| Crystal | Space group | expt. | Functional | Remark | Formation energy [eV per atom] |
|---|---|---|---|---|---|
| BiIn2PO8 | Immm | - | vdW-DF2 | - | -1.4 |
| V2BaO6 | Pbam | V2BaO6 (C222): formation enthalpy -2282 kJ/mol (298 K) | LAK | doubtful: it includes the strain energy of another functional's geometry | -2.8 |